Calculated properties

Within PBEsol, Ru<sub>2</sub>CoPtAl<sub>4</sub> (No. 123) is found to have a formation energy of -0.8 eV per atom.
Within r²SCAN, CuAsTe (No. 62) is found to have a formation energy of -0.1 eV per atom.
Al<sub>3</sub>As<sub>2</sub>Sb (No. 156) was studied in r²SCAN, where its formation energy equals -0.5 eV per atom.
Al<sub>6</sub>P<sub>5</sub>As (No. 6) was studied in PET-OMAD-S (machine-learned potential), where its formation energy equals -0.5 eV per atom.
Cs2Pb2Cl3I3 (Pmm2) was studied in r²SCAN (remark: doubtful: it includes the strain energy of another functional's geometry), where its formation energy equals -1.5 eV per atom.
CoMnV<sub>2</sub>O<sub>7</sub> (No. 5) was studied in LDA, where its formation energy equals -2.3 eV per atom.
SnGe4SSe4 (C2/m) was studied in PBE (remark: doubtful: it includes the strain energy of another functional's geometry), where its formation energy equals -0.2 eV per atom.
Within PBE, PbSiGe<sub>2</sub> (No. 156) is found to have a formation energy of 0.2 eV per atom.
Sr<sub>5</sub>V<sub>2</sub>CrO<sub>10</sub> (No. 8) was studied in PBE+U, where its formation energy equals -2.9 eV per atom.
Ga4P3As (Cm) was studied in PET-OMAD-S (machine-learned potential), where its formation energy equals -0.4 eV per atom.
Within SevenNet-l3i5 (machine-learned potential), Ag<sub>2</sub>CdIn (No. 25) is found to have a formation energy of 0.0 eV per atom.
tetragonal Ba2RuSnO6 (P4/mmm) was studied in PBE, where its formation energy equals -1.9 eV per atom.
Within WC, GeSi3C6 (Cm) (remark: doubtful: it includes the strain energy of another functional's geometry) is found to have a formation energy of 0.5 eV per atom.
Within r²SCAN, Cd<sub>4</sub>N<sub>6</sub>ICl (No. 5) is found to have a formation energy of 0.4 eV per atom.
Within LDA, BaSrZr<sub>2</sub>O<sub>6</sub> (No. 38) is found to have a formation energy of -3.7 eV per atom.
Within TPSS, wurtzite ZnS (No. 186) (initially wurtzite) (remark: doubtful: it includes the strain energy of another functional's geometry) is found to have a formation energy of -0.8 eV per atom. When ZnS (phase not stated) is measured, the formation enthalpy is -205.98 kJ/mol (298.15 K).
ThCu<sub>2</sub> (No. 191) was studied in rVV10, where its formation energy equals -0.2 eV per atom.
In<sub>2</sub>GaP<sub>2</sub>Sb (No. 156) was studied in PBEsol, where its formation energy equals -0.2 eV per atom.
Within LDA, TlGaCl<sub>2</sub>Br<sub>2</sub> (No. 12) (remark: doubtful: it includes the strain energy of another functional's geometry) is found to have a formation energy of -1.1 eV per atom.
CuAg<sub>2</sub>TeS<sub>3</sub>I (No. 8) was studied in PET-MAD-S 1.6 (machine-learned potential), where its formation energy equals -0.2 eV per atom.
TiGe (No. 194) was studied in PBE, where its formation energy equals -0.2 eV per atom.
Within PBE, AlNbO4 (Cmmm) is found to have a formation energy of -2.8 eV per atom.
Within rev-vdW-DF2, Al2B4N3P3 (Amm2) is found to have a formation energy of -0.3 eV per atom.
Within r2SCAN+rVV10, TaMo2CuAl7 (Cm) (remark: doubtful: it includes the strain energy of another functional's geometry) is found to have a formation energy of -0.3 eV per atom.
Si<sub>3</sub>P<sub>4</sub> (No. 176) was studied in PET-OMAD-S (machine-learned potential), where its formation energy equals 0.1 eV per atom.
Within RPBE, Pt4Ni4Ge3V5 (Pm) (remark: doubtful: it includes the strain energy of another functional's geometry) is found to have a formation energy of -0.3 eV per atom.
Cs<sub>2</sub>PbCdCl<sub>6</sub> (No. 123) was studied in PW91 (remark: doubtful: it includes the strain energy of another functional's geometry), where its formation energy equals -1.6 eV per atom.
CuSnTeSe (No. 160) was studied in PET-OMat-S (machine-learned potential), where its formation energy equals -0.2 eV per atom.
Within RPBE, Be2Cd2HgSe5 (P3m1) (remark: doubtful: it includes the strain energy of another functional's geometry) is found to have a formation energy of -0.4 eV per atom.
Within PBEsol, WGeSiO6 (P2) (remark: doubtful: it includes the strain energy of another functional's geometry) is found to have a formation energy of -1.9 eV per atom.
In2NSb (R3m) was studied in PET-MAD-S 1.6 (machine-learned potential), where its formation energy equals 0.2 eV per atom.
BaSrTi<sub>2</sub>O<sub>6</sub> (No. 123) was studied in PBEsol, where its formation energy equals -3.2 eV per atom.